Calculated properties

HSE gives bismuth indium oxide (BiInO3) [Cm, monoclinic] an enthalpy of formation of -1.36 eV/atom.